r2SCAN+rVV10 run on one Mn atom adsorbed on θ-TaN(0001) with NH occupying every site of the next N layer, without surface reaction (remark: this method missed its lab check; rests on an intact structure that is metastable against reacting with the surface; the program warned about an electronic state; the slab's magnetism may be an artefact; an idealized termination) finished: binding energy relative to the free atom (positive = bound) = 2.63 eV
binary-encounter-Bethe (BEB) theory on G0W0 levels//ωB97X-D3(BJ) run on gaseous RuH(hfac)(CO)2, name: dicarbonyl(hexafluoroacetylacetonato)hydridoruthenium (remark: not checked against measurements) finished: peak electron-impact total ionization cross section (TICS) = 29.6 Å², incident electron energy at maximum ionization cross section = 100 eV
HSE06 run on monoclinic ZrO2 (P21/c), C on O's site next to Nb on Zr's site, charge 0, spin 1/2, on the O site with 4 Zr at a mean 2.21 Å, about C1 symmetry, nucleus: Zr with 6 O at 2.04 to 2.32 Å and 1 C at 2.27 Å, 2.27 Å from the atom with the most spin (remark: not checked against measurements; this charge is never the stable one) finished: quadrupolar coupling constant of ⁹¹Zr = -26.8 MHz, electric field gradient asymmetry parameter = 0.13
optB86b-vdW on r2SCAN geometries run on ruthenium aluminide (#221), zirconium diffusion by exchange with a vacancy, on the Al sublattice, in a pair with one Al vacancy (remark: not checked against measurements; a structure wasn't relaxed in its final electronic state; the vacancy wasn't relaxed in its final electronic state; in the lowest pair an atom of Ru has filled the Al vacancy and left its own site empty) finished: E_b(solute–vacancy), with E_b > 0 for attraction = 0.11 eV
ωB97M-V//ωB97X-D3(BJ) run on gaseous Se(NiPr2), name: (diisopropylamido)selenium (remark: not checked against measurements) finished: EA_adiab = 1.30 eV
HSE06 run on hydrogen interstitial in melt-quenched amorphous InGaZnO4 (3 K/ps), 168-atom model no. 2, E_F = E_CBM, chemical potential from ½H2 (remark: a learned potential made the glass; the activation energy is too high, to judge by measurements) finished: formation energy of the most stable site plus percolation barrier for migration, charge +1 = 0.36 eV
r2SCAN run on MgZn7Se8 (F-43m), W on Zn's site, an ordered alloy, on the 4b site with 4 Se neighbours at a mean 2.47 Å finished: Bader charge on W for defect charge state q = +2 = 1.37 e, Bader charge on W for defect charge state q = 0 = 0.97 e
B3LYP-D4/C-PCM with no outer waters run on monoanion [Mg(C2O4)(OH)(H2O)3]⁻ in water solution, octahedral, singlet, ligand bound by 2 carboxyl O; ligand, in any protonation state: oxalate finished: bond distance d(O–H) for the H with the most positive atomic charge = 0.970 Å, zero-point energy = 289.5 kJ mol⁻¹, CN of Mg = 6